Task: estimate the B3LYP-D4/C-PCM with 12 explicit outer waters result for Au(NO<sub>3</sub>)<sub>2</sub>(H<sub>2</sub>O)<sub>2</sub>⁺ (aq) (square planar, singlet, ligand bound by 2 O; ligand, in any protonation state: nitrate).
Answer: Au–O(ligand) distance (mean) 2.016 Å, average gold–water bond length 1.997 Å, number of H-bonds donated to outer-shell waters 4 and number of hydrogen bonds donated to the solute by outer-shell water molecules 2